RPBE//r²SCAN+rVV10 run on fluorinated m-HfO2(-111), F areal density 18.3 × 10¹⁴ cm⁻², reaction Hf(HCOO)3* + F* → Hf vacancy + HfF(HCOO)3(g) at a top Hf atom (originally bonded to 6 F; already out on the surface, 6.3 Å from its lattice site), in a rebuilt form of the surface, 1.31 nm² cell (remark: not checked against measurements; includes a rearrangement of the surface; the surface has many rebuilt forms, and lower ones may exist; the surface is metastable, as it has a lower form) finished: energy change on desorption of the etch product = -0.17 eV